{"formula": "chalcopyrite CaGeN₂", "xc": "GGA-PBE", "computed widest gap near the Fermi level [eV]": 2.938, "computed gap between filled and empty levels [eV]": 2.938}
{"formula": "rhombohedral Ge₃Si₅", "sg": "R3m, No. 160", "xc": "GFN1-xTB (tight binding)", "computed widest gap near the Fermi level [eV]": 0.339, "computed gap between filled and empty levels [eV]": 0.339}
{"formula": "Y2ScAlO6", "sg": "R3", "xc": "GW (G0W0@PBE)", "computed band gap [eV]": 6.57}
{"formula": "CdHgSSe", "sg": "P3m1", "case": "(11-20) surface, 8.6 Å film", "xc": "HSE06+D3(BJ)", "computed band gap [eV]": 2.01}
{"formula": "trigonal Sc₂InN₃", "sg": "P3̄m1, No. 164", "case": "neutral Sc_In, 36-atom cell", "xc": "GGA-PBE", "mean outward shift of the defect site's first shell of neighbours [Å]": -0.044, "largest shift of a host atom [Å]": 0.069}
{"formula": "trigonal Ga₆AsN₅", "sg": "P31m, No. 157", "case": "Ge_Ga (site 2 of 3), 1 in 18", "xc": "MACE-MPA-0+D3(BJ) (machine-learned potential)", "substitution energy [eV]": 0.97}
{"formula": "trigonal SnSSe", "sg": "P3m1, No. 156", "case": "free-standing 2D crystal, 4 layers", "xc": "MACE-MPA-0+D3(BJ) (machine-learned potential)", "cleavage energy [J/m2]": 0.41}
{"formula": "hexagonal TiNbAlC", "sg": "P6̄m2, No. 187", "case": "neutral Heᵢ, 32-atom cell", "xc": "LDA", "density of states within about 0.4 eV of the Fermi level [states/eV per atom]": 0.360}
{"formula": "rhombohedral GeSb₂Te₄ (GST124)", "sg": "R3̄m, No. 166", "case": "(101̄1) surface plane, 3.7 Å film", "xc": "GGA-PBE", "remark": "doubtful: it includes the strain energy of another functional's geometry", "surface energy [J/m2]": 0.30}
{"formula": "orthorhombic VNbSe₄", "sg": "Cmmm, No. 65", "case": "(100) surface plane, 17.3 Å film", "xc": "GGA-PBEsol", "remark": "doubtful", "net magnetic moment [μB/atom]": 0.11}
{"formula": "GeSi5N8", "sg": "I-4", "case": "neutral Si vacancy (site 2 of 2), 28-atom cell", "xc": "GGA-PBEsol", "net spin moment of the cell [μB]": 4, "largest spin moment on one atom [μB]": 0.427}
{"formula": "6H-ZnS", "sg": "P63mc", "case": "(10-10) surface, 4.4 Å film", "xc": "GGA-PBEsol", "surface energy [J/m2]": 0.89}
{"formula": "trigonal Sn₂GeSeTe₂", "sg": "P3m1, No. 156", "case": "(112̄0) surface plane, 6.4 Å film", "xc": "GGA-PBEsol", "surface energy [J/m2]": 0.42}
{"formula": "wurtzite boron phosphide", "case": "(101̄0) surface plane, 11.0 Å film", "xc": "PBE+D3(BJ)", "ionization energy [eV]": 5.00}
{"formula": "orthorhombic HfZr₃O₈", "sg": "Amm2, No. 38", "case": "neutral V_O (site 4 of 6), 24-atom cell, from the pure elements", "xc": "GGA-PBEsol", "formation energy [eV]": 6.04}
{"formula": "orthorhombic Cu₂CoO₃", "sg": "Pmmn, No. 59", "case": "(100) surface plane, 3.8 Å film", "xc": "GGA-PBE", "remark": "not the ground state", "surface energy [J/m2]": 0.42}